CCSD(T)//ωB97X-D3(BJ) run on the gas-phase dissociative electron attachment e⁻ + CuCp(NH3) → Cu(NH3)⁻ (as loosely held pieces) + Cp (remark: not checked against measurements) finished: thermochemical threshold E_th(0 K) = 2.75 eV
CCSD(T)//ωB97X-D3(BJ) run on gas-phase reaction e + Pt(CO)3(PH3) → PH3⁺ + Pt(CO)3 + 2e (remark: not checked against measurements) finished: thermochemical threshold E_th(0 K) = 10.48 eV
CCSD(T)//ωB97X-D3(BJ) run on gas-phase dissociative ionization e⁻ + InMe(OtBu) → In(OtBu)⁺ + CH3 + 2 e⁻ (remark: not checked against measurements) finished: thermochemical threshold E_th(0 K) = 8.89 eV
r2SCAN-D4//ωB97X-D3(BJ) run on the gas-phase dissociative ionization e⁻ + Fe(CO)4(PMe3) → Fe(CO)3(PMe3) + CO⁺ + 2 e⁻ (remark: not checked against measurements; the double hybrid and the other functionals disagree; a ground state's spin is unsure) finished: thermochemical threshold E_th(0 K) = 15.98 eV
r2SCAN-D4//ωB97X-D3(BJ) run on gas-phase DEA channel Co(CO)(NO)(thf) + e⁻ → Co(CO)(NO)⁻ + THF, thf: tetrahydrofuran (remark: not checked against measurements) finished: thermochemical threshold E_th(0 K) = -0.34 eV
B2GP-PLYP-D3(BJ)//ωB97X-D3(BJ) run on the gas-phase ion-pair formation e⁻ + Mo(CO)5(NMe3) → Mo(CO)4(NMe3)⁻ + CO⁺ + e⁻ (remark: not checked against measurements) finished: thermochemical threshold E_th(0 K) = 14.50 eV
B2GP-PLYP-D3(BJ)//ωB97X-D3(BJ) run on gas-phase dissociative electron attachment e⁻ + LaH(tBu)2 → La(tBu)2 + H⁻ (remark: not checked against measurements) finished: thermochemical threshold E_th(0 K) = 2.30 eV
r2SCAN-D4//ωB97X-D3(BJ) run on the gas-phase ion-pair formation e⁻ + SiMe3(hfac) → SiMe3⁺ + hfac⁻ + e⁻, hfac: hexafluoroacetylacetonato (remark: not checked against measurements) finished: thermochemical threshold E_th(0 K) = 6.63 eV
CCSD(T)//ωB97X-D3(BJ) run on gas-phase dissociative electron attachment e⁻ + GeCl2(NEtMe) → GeCl(NEtMe)⁻ + Cl (remark: not checked against measurements) finished: thermochemical threshold E_th(0 K) = 1.39 eV
r2SCAN-D4//ωB97X-D3(BJ) run on gas-phase DEA channel W(CO)4(thf) + e⁻ → W(CO)4⁻ + THF, thf: tetrahydrofuran (remark: not checked against measurements) finished: thermochemical threshold E_th(0 K) = -0.57 eV
CCSD(T)//ωB97X-D3(BJ) run on the gas-phase ion-pair formation e⁻ + PtCp(OH) → PtCp⁺ + OH⁻ + e⁻ (remark: not checked against measurements; a ground state's spin is unsure) finished: thermochemical threshold E_th(0 K) = 9.16 eV
r2SCAN-D4//ωB97X-D3(BJ) run on gas-phase dissociative electron attachment e⁻ + GeCl3(hfac) → GeCl2(hfac)⁻ (rearranged) + Cl, hfac: hexafluoroacetylacetonato (remark: not checked against measurements) finished: thermochemical threshold E_th(0 K) = -0.67 eV
r2SCAN-D4//ωB97X-D3(BJ) run on gas-phase dissociative ionization e⁻ + SiF3(SMe) → SiF3 + SMe⁺ (rearranged) + 2 e⁻ (remark: not checked against measurements) finished: thermochemical threshold E_th(0 K) = 11.80 eV
PBE0-D3(BJ)//ωB97X-D3(BJ) run on the gas-phase ion-pair formation e⁻ + Ni(OH)(hfac) → Ni(OH)⁺ + hfac⁻ + e⁻, hfac: hexafluoroacetylacetonato (remark: not checked against measurements) finished: thermochemical threshold E_th(0 K) = 8.72 eV
PBE0-D3(BJ)//ωB97X-D3(BJ) run on gas-phase ion-pair formation e⁻ + Cu(nacnac)(OH2) → Cu(OH2)⁻ (as loosely held pieces) + nacnac⁺ (rearranged) + e⁻, nacnac: N,N'-dimethyl-2,4-pentanediiminato (remark: not checked against measurements) finished: thermochemical threshold E_th(0 K) = 6.49 eV
PBE0-D3(BJ)//ωB97X-D3(BJ) run on gas-phase dissociative electron capture by Sc(tBu)Cl2 to ScCl2 + the tert-butyl carbanion (remark: not checked against measurements) finished: thermochemical threshold E_th(0 K) = 2.86 eV
ωB97M-V//ωB97X-D3(BJ) run on the gas-phase dissociative ionization e⁻ + BBr3(NHMe2) → BBr2(NHMe2)⁺ + Br + 2 e⁻ (remark: not checked against measurements) finished: thermochemical threshold E_th(0 K) = 9.38 eV
ωB97M-V//ωB97X-D3(BJ) run on gas-phase DEA to SnF(hmds) forming SnF + hmds⁻, hmds: bis(trimethylsilyl)amido (remark: not checked against measurements) finished: thermochemical threshold E_th(0 K) = 0.96 eV
CCSD(T)//ωB97X-D3(BJ) run on the gas-phase dissociative ionization e⁻ + ScCl3(SMe2) → ScCl3 + Me2S⁺ + 2 e⁻ (remark: not checked against measurements) finished: thermochemical threshold E_th(0 K) = 10.07 eV
ωB97M-V//ωB97X-D3(BJ) run on gas-phase dissociative electron attachment e⁻ + Cu(acac)(py) → Cu(py)⁻ (as loosely held pieces) + acac, acac: acetylacetonato, py: pyridine (remark: not checked against measurements) finished: thermochemical threshold E_th(0 K) = 3.28 eV
r2SCAN-D4//ωB97X-D3(BJ) run on gas-phase dissociative electron attachment e⁻ + Nb(SiMe3)Cl4 → Nb(SiMe3)Cl3⁻ + Cl (remark: not checked against measurements) finished: thermochemical threshold E_th(0 K) = 1.28 eV
r2SCAN-D4//ωB97X-D3(BJ) run on gas-phase DEA channel MgCl(NiPr2) + e⁻ → MgCl⁻ + NiPr2 (remark: not checked against measurements) finished: thermochemical threshold E_th(0 K) = 1.43 eV
ωB97M-V//ωB97X-D3(BJ) run on gas-phase dissociative ionization e⁻ + Zr(NMe2)3 → Zr(NMe2)2 + NMe2⁺ (rearranged) + 2 e⁻ (remark: not checked against measurements; a ground state's spin is unsure; spin-contaminated) finished: thermochemical threshold E_th(0 K) = 9.60 eV
CCSD(T)//ωB97X-D3(BJ) run on gas-phase dissociative electron attachment e⁻ + TaCl3(OEt) → TaCl2(OEt)⁻ + Cl (remark: not checked against measurements) finished: thermochemical threshold E_th(0 K) = 3.36 eV
CCSD(T)//ωB97X-D3(BJ) run on gas-phase ion-pair formation e⁻ + MoCl4(OMe) → MoCl4⁻ + OCH3⁺ (rearranged) + e⁻ (remark: not checked against measurements; some of this molecule's thresholds have a large triples correction) finished: thermochemical threshold E_th(0 K) = 6.72 eV
B2GP-PLYP-D3(BJ)//ωB97X-D3(BJ) run on gas-phase dissociative ionization e⁻ + RuH(hfac)(CO)2 → RuH(hfac)(CO) + CO⁺ + 2 e⁻, hfac: hexafluoroacetylacetonato (remark: not checked against measurements) finished: thermochemical threshold E_th(0 K) = 16.63 eV
PBE0-D3(BJ)//ωB97X-D3(BJ) run on gas-phase dissociative ionization e⁻ + Ti(OMe)4(NHMe2) → Ti(OMe)4⁺ + HNMe2 + 2 e⁻ (remark: not checked against measurements) finished: thermochemical threshold E_th(0 K) = 9.23 eV
PBE0-D3(BJ)//ωB97X-D3(BJ) run on gas-phase dissociative ionization e⁻ + Y(OH)(OEt)2 → Y(OH)(OEt)⁺ + OEt + 2 e⁻ (remark: not checked against measurements; a structure keeps a stray imaginary mode) finished: thermochemical threshold E_th(0 K) = 9.98 eV
r2SCAN-D4//ωB97X-D3(BJ) run on the gas-phase ion-pair formation e⁻ + VCl3(NEt2) → VCl2(NEt2)⁺ + Cl⁻ + e⁻ (remark: not checked against measurements) finished: thermochemical threshold E_th(0 K) = 7.57 eV
ωB97M-V//ωB97X-D3(BJ) run on the gas-phase dissociative electron attachment e⁻ + Mn(OH)(acac) → Mn(OH) + acac⁻, acac: acetylacetonato (remark: not checked against measurements) finished: thermochemical threshold E_th(0 K) = 1.78 eV
r2SCAN-D4//ωB97X-D3(BJ) run on gas-phase ion-pair formation e⁻ + GeH2(NMe2)2 → GeH2(NMe2)⁻ + NMe2⁺ (rearranged) + e⁻ (remark: not checked against measurements) finished: thermochemical threshold E_th(0 K) = 7.21 eV
CCSD(T)//ωB97X-D3(BJ) run on the gas-phase dissociative electron attachment e⁻ + Al(CH2Ph)Cl2 → AlCl2 + CH2Ph⁻ (remark: not checked against measurements) finished: thermochemical threshold E_th(0 K) = 2.16 eV